compound & symmetry & case & method & remark & result \\
\hline
spinel silver molybdate & - & (100) facet & DFT (r2SCAN) & may be polar & specific surface energy 0.8 J/m2 \\
Cr3MnAl2 & P4/mmm & - & DFT (r2SCAN) & - & calculated density 5.50 g/cm3; cohesive energy Ec 3.62 eV atom⁻¹; DOS(EF) 0.38 per eV per atom \\
barium lanthanum niobium oxide (BaLaNb2O6) & P4/mmm & - & DFT-PBEsol & - & total magnetic moment per atom 0.0 μ_B/atom \\
strontium diazenide & I4/mmm & - & DFT (r2SCAN) & - & modulus of rigidity (G) 38 GPa; Young's modulus 98 GPa \\
lithium gallium molybdenum oxide (LiGaMo2O8) & P-1 & - & DFT (r2SCAN) & - & compression modulus 61 GPa \\
BaMgSb2 & I4/mmm & - & r²SCAN+rVV10 & - & volume per atom 32 Å3/atom \\
barium silver phosphide (BaAgP) & P63/mmc & (10-12) facet & r²SCAN+rVV10 & - & specific surface energy 0.8 J/m2 \\
Ti5Ga3O & P63/mcm & (10-12) surface & DFT (r2SCAN) & - & specific surface energy 1.9 J/m2 \\
Mg3Te2Se & Cmc21 & temperature: 600, bands: hse06, carriers: holes, doping: 19 & AMSET without the carriers' screening of phonons (r²SCAN's bands fitted to HSE06's, with spin-orbit coupling) & - & μp at 600 K from AMSET 4 cm² V⁻¹ s⁻¹; AMSET hole mobility along the second-best axis at 600 K 4 cm² V⁻¹ s⁻¹; fraction of hole scattering due to polar phonons in the pure crystal at 600 K 90 %; hole POP scattering rate at 600 K (undoped crystal) 230.6 per ps; μp from AMSET at 600 K and 10¹⁹ holes/cm³ 3 cm² V⁻¹ s⁻¹; electrical conductivity σ computed with AMSET for 10¹⁹ cm⁻³ hole doping at 600 K 5 S/cm \\
tin iridium selenide (SnIrSe) & P21/c & - & DFT (r2SCAN) & - & high-frequency dielectric constant ε∞ (r2SCAN) 18.78 \\
strontium orthogermanate & Fd-3m & - & hybrid DFT (HSE06) & - & total magnetic moment per atom 0.0 μ_B/atom \\
scandium molybdenum oxide (Sc6MoO12) & R-3 & - & hybrid DFT (HSE06) & - & calculated Eg 3.8 eV \\
Sc5Co2In4 intermetallic & Pbam & - & DFT (r2SCAN) & - & E_f -0.5 eV atom⁻¹ \\
CoOs3 intermetallic & I4/mmm & - & DFT (r2SCAN) & the magnetic order is undecided & site magnetic moment (max.) 2.02 Bohr magnetons; magnetization 0.00 T; spin polarization ratio at the Fermi energy (absolute value) 0.00 %; energy by which FM order is favored over the best competing order -36 meV per magnetic atom \\
Y3NiZn3Ge2 & P-62m & (10-10) surface, no spin & DFT (r2SCAN) & - & specific surface energy 1.4 J/m2 \\
filled skutterudite KCo4Sb12 & - & - & DFT (r2SCAN) & - & total magnetic moment per atom 0.1 μ_B/atom \\